Computed values

With DFT (r2SCAN), we obtain for Al1 Ca1 Ga1 S2 Se2 (space group P21, No. 4) (+1.6% (010) biaxial strain) a cell length a of 7.082 Å, a length of lattice vector b of 7.594 Å, a c of 7.088 Å, a ρ of 3.389 g/cm³, a ⟨dNN⟩ of 2.390 Å and a longest Ga bond length in the first coordination shell of 2.444 Å.